Simulation summary

HSE06 predicts that Pd2Al [Pnma, no. 62] (r²SCAN meta-GGA geometry, axes labelled c, a, b from longest to shortest) has a specific Sharvin conductance, (001) plane of 0.630 ×10¹⁵ S/m², a specific Sharvin conductance, (100) plane of 0.448 ×10¹⁵ S/m², a specific Sharvin conductance, (010) plane of 0.599 ×10¹⁵ S/m², a specific Sharvin conductance, (110) plane of 0.559 ×10¹⁵ S/m², a specific Sharvin conductance, (101) plane of 0.504 ×10¹⁵ S/m² and a specific Sharvin conductance, (011) plane of 0.643 ×10¹⁵ S/m².
PBEsol gives B1 HfC (r2SCAN lattice parameters and atomic positions) a specific Sharvin conductance, (001) plane of 0.260 ×10¹⁵ S/m², a specific Sharvin conductance, (110) plane of 0.275 ×10¹⁵ S/m² and a specific Sharvin conductance, (111) plane of 0.288 ×10¹⁵ S/m².
HSE06 predicts that Ca2Pt2Cd [Immm, no. 71] (relaxed using the r2SCAN functional, a the shortest axis and c the longest) has a specific Sharvin conductance, (111) plane of 0.553 ×10¹⁵ S/m².
LAK predicts that L10 VRh (r2SCAN lattice parameters and atomic positions) (remark: the lattice has imaginary phonons at 295 K in one or more functionals) has a specific Sharvin conductance, (001) plane of 1.19 ×10¹⁵ S/m², a specific Sharvin conductance, (100) plane of 1.33 ×10¹⁵ S/m², a specific Sharvin conductance, (110) plane of 1.49 ×10¹⁵ S/m², a specific Sharvin conductance, (101) plane of 1.41 ×10¹⁵ S/m² and a specific Sharvin conductance, (111) plane of 1.50 ×10¹⁵ S/m².
r²SCAN gives La6Pd13Zn4 [Im-3m, no. 229] (r2SCAN lattice parameters and atomic positions) a specific Sharvin conductance, (001) plane of 0.265 ×10¹⁵ S/m², a specific Sharvin conductance, (110) plane of 0.269 ×10¹⁵ S/m² and a specific Sharvin conductance, (111) plane of 0.272 ×10¹⁵ S/m².
r²SCAN with spin–orbit coupling gives LaCoAl4 [Pmma, no. 51] (crystal structure from r²SCAN, cell edges b, c, a in order of increasing length) a specific Sharvin conductance, (001) plane of 0.122 ×10¹⁵ S/m², a specific Sharvin conductance, (100) plane of 0.119 ×10¹⁵ S/m², a specific Sharvin conductance, (010) plane of 0.0996 ×10¹⁵ S/m², a specific Sharvin conductance, (110) plane of 0.110 ×10¹⁵ S/m², a specific Sharvin conductance, (101) plane of 0.128 ×10¹⁵ S/m² and a specific Sharvin conductance, (011) plane of 0.111 ×10¹⁵ S/m².
LAK gives B2 LuAu (r2SCAN lattice parameters and atomic positions) a specific Sharvin conductance, (001) plane of 0.616 ×10¹⁵ S/m², a specific Sharvin conductance, (110) plane of 0.703 ×10¹⁵ S/m² and a specific Sharvin conductance, (111) plane of 0.752 ×10¹⁵ S/m².
r²SCAN with spin–orbit coupling gives ScIr3B4 [P63/m, no. 176] (r2SCAN lattice parameters and atomic positions) a specific Sharvin conductance, (0001) plane of 0.128 ×10¹⁵ S/m², a specific Sharvin conductance, (10-10) plane of 0.0978 ×10¹⁵ S/m², a specific Sharvin conductance, (11-20) plane of 0.0968 ×10¹⁵ S/m² and a specific Sharvin conductance, (10-11) plane of 0.124 ×10¹⁵ S/m².